Calculated properties

formula & space group & system & functional & remark & calculated band gap [eV] \\
\hline
PtZnPb2O6 & R3 & R3 order with 47% unlike pairs & r2SCAN & - & 0.00 \\
C28H16N2 & C2/c & - & HSE06+D3(BJ) & doubtful: the cell isn't fully relaxed & 2.16 \\
Ga6PAs5 & C2 & +2% uniaxial strain along [100] & DD-RSH-CAM & - & 1.41 \\
trigonal MnBi2O6 & P-31m, #162 & on the lattice of MgBi2O6 & HSE06 & - & 0.00 \\